Computed values

ClLuO<sub>2</sub>Pb (P2<sub>1</sub>/m); hybrid DFT (HSE06); calculated E<sub>g</sub>: 4.20 eV
KAg2PbTe4 (I4mm); DFT (r2SCAN); calculated E<sub>g</sub>: 0.00 eV